| Crystal | Space group | Theory | Remark | Alloy formation enthalpy from the I4/mmm parent compounds RbBrF and CsBrF [meV per atom] |
|---|---|---|---|---|
| orthorhombic RbCsBr2F2 | Cmcm | DFT (LDA) | doubtful: it includes the strain energy of another functional's geometry | 7.595 |